Compound & Symmetry & Case & Method & Remark & Result \\
\hline
TiS & P-6m2 & Re substituting for Ti, 1 in 18 & DFT-PBEsol & - & DOS within ~0.4 eV of E$_{F}$ 0.389 states/eV per atom \\
Ti2Rh & I4/mmm & In substituting for Rh, 20% In & WC & - & DOS within ~0.4 eV of E$_{F}$ 0.725 states/eV per atom \\
tetragonal Hf$_{2}$Pt$_{9}$Sb & P4/mmm & vanadium replacing hafnium, 1 out of 4 & r²SCAN+D3(BJ)-ATM & - & DOS within ~0.4 eV of E$_{F}$ 0.437 states/eV per atom; spin polarisation near the Fermi level 17.98 %; total spin magnetic moment of the cell 2.119 Bohr magnetons; highest spin moment of any atom 1.968 Bohr magnetons \\
monoclinic Ag$_{7}$Cu$_{2}$ & C2/m & point defect $\mathrm{v_{Ag}}^{0}$ (site 4 of 4), 27 atoms/cell & r²SCAN+SOC & - & DOS within ~0.4 eV of E$_{F}$ 0.257 states/eV per atom \\
orthorhombic Pd$_{7}$CuP$_{2}$ & Fmmm & point defect $\mathrm{Au_{Pd}}$ (12-fold site), 1 out of 21 & DFT-PBEsol & doubtful: it relaxed to a cell whose proportions differ from the given one's by over 8% & DOS within ~0.4 eV of E$_{F}$ 0.458 states/eV per atom \\
Cu4Zn3 & C2/m & - & SG4 & - & DOS within ~0.4 eV of E$_{F}$ 0.270 states/eV per atom \\
rhombohedral GeSc$_{2}$Te$_{4}$ & R3m & point defect $\mathrm{P_{Te}}$ (site 1 of 4), doped with 25% phosphorus & r²SCAN+rVV10 & - & DOS within ~0.4 eV of E$_{F}$ 0.242 states/eV per atom \\
MoRu3Ni4 & Cm & - & HISS & - & DOS within ~0.4 eV of E$_{F}$ 0.672 states/eV per atom \\
trigonal La$_{3}$CoAl$_{3}$Sn$_{2}$ & P31m & - & SG4 & - & DOS within ~0.4 eV of E$_{F}$ 0.567 states/eV per atom \\
monoclinic Ba$_{2}$Mg$_{2}$Au$_{2}$SiGe$_{3}$ & C2 & - & DFT (LDA) & - & DOS within ~0.4 eV of E$_{F}$ 0.285 states/eV per atom \\
trigonal CoNi$_{2}$Ga$_{6}$ & P$\bar{3}$m1 & - & DFT-PBEsol & - & DOS within ~0.4 eV of E$_{F}$ 0.508 states/eV per atom \\
tetragonal Ti$_{3}$Co$_{2}$ & P4/mmm & - & DFT-PBEsol & doubtful & DOS within ~0.4 eV of E$_{F}$ 1.107 states/eV per atom \\